At the DFT-r2SCAN level, the Mo_Cu + B_i defect complex in cubic Cu (Fm-3m) (108-site supercell) (remark: not checked against measurements; the lone B has another site of nearly the same energy) shows a maximum binding energy among the configurations examined (attraction positive) of 0.647 eV.